{"formula": "tin diselenide", "sg": "Fdd2", "xc": "PET-OMat-S+D3(BJ) (machine-learned potential)", "heat of formation [eV atom⁻¹]": -0.27, "measured": "SnSe2 (P-3m1): formation enthalpy -121.34 kJ/mol"}
{"formula": "Mo2ReS4Se2", "sg": "Cm", "xc": "MS0", "remark": "doubtful: it includes the strain energy of another functional's geometry", "heat of formation [eV atom⁻¹]": -0.54}
{"formula": "Rh3IrRu2Zr2", "sg": "Fmmm", "xc": "PBEsol", "heat of formation [eV atom⁻¹]": -0.52}
{"formula": "IrInO4", "sg": "P21/c", "xc": "r2SCAN", "heat of formation [eV atom⁻¹]": -1.21}
{"formula": "Cu2Sb2Se5", "sg": "C2/m", "xc": "PBEsol+D3(BJ)", "remark": "doubtful: it includes the strain energy of another functional's geometry", "heat of formation [eV atom⁻¹]": -0.06}
{"formula": "KCl2", "sg": "C2/m", "xc": "MACE-MPA-0 (machine-learned potential)", "heat of formation [eV atom⁻¹]": -1.46}
{"formula": "Ru2Cr", "sg": "Pnma", "xc": "vdW-DF2", "remark": "doubtful: it includes the strain energy of another functional's geometry", "heat of formation [eV atom⁻¹]": 0.20}
{"formula": "Cr2LaP2", "sg": "I4/mmm", "xc": "HSE06", "remark": "doubtful: it includes the strain energy of another functional's geometry", "heat of formation [eV atom⁻¹]": -0.69}
{"formula": "Nb2PtGa3", "sg": "P63/mmc", "xc": "r2SCAN+rVV10+SOC", "remark": "doubtful: it includes the strain energy of another functional's geometry", "heat of formation [eV atom⁻¹]": -0.58}
{"formula": "RuCr8", "sg": "I4/mmm", "xc": "r2SCAN", "heat of formation [eV atom⁻¹]": 0.27}
{"formula": "Mg6Tl3InGa6", "sg": "C2", "xc": "vdW-DF2", "remark": "doubtful: it includes the strain energy of another functional's geometry", "heat of formation [eV atom⁻¹]": 0.09}
{"formula": "SrRuNiSi2", "sg": "I-4m2", "xc": "r2SCAN", "heat of formation [eV atom⁻¹]": -0.66}
{"formula": "HgAg2SiSe3Te", "sg": "Cm", "xc": "PBEsol", "heat of formation [eV atom⁻¹]": -0.18}
{"formula": "TaVGe", "sg": "P4/nmm", "xc": "r2SCAN", "heat of formation [eV atom⁻¹]": -0.43}
{"formula": "PtZrGe", "sg": "Pnma", "xc": "r2SCAN+D3(BJ)-ATM", "heat of formation [eV atom⁻¹]": -1.09}
{"formula": "Zn2Pd3NiLa4", "sg": "Cm", "xc": "HSE06", "heat of formation [eV atom⁻¹]": -0.71}